DFT results

When the (12-30) surface plane of hexagonal AcCl3 (space group P6_3/m, no. 176) (Cl termination above Cl, Ac and 2 Cl) is calculated with r2SCAN+rVV10, the energy of occupied surface states above the valence band maximum is 0.23 eV and the azimuthally averaged tensile surface stress is 0.6 N/m.